Simulation summary

Formula	Symmetry	Case	Method	Substitutional energy [eV]
tetragonal Ru2LaSrGe2	P4mm	Zn on the Ge site (ZnGe) (site 1 of 2), substituted fraction x = 1/8	PET-OMat-S (machine-learned potential)	1.43
cubic Mn2WSi	Fm-3m	Mo on the W site (MoW), substituted fraction x = 1/8	PET-OMAD-S (machine-learned potential)	0.03